With r2SCAN meta-GGA, we obtain for the (110) surface of CoNi3 [P4/mmm] (5.2 Å film) a magnetic moment per atom of 1.05 μB per atom.
With HSE12s, we obtain for the (110) surface of HfZr3VN5 [I4mm] (6.7 Å film) (remark: not the ground state) a magnetic moment per atom of 0.18 μB per atom.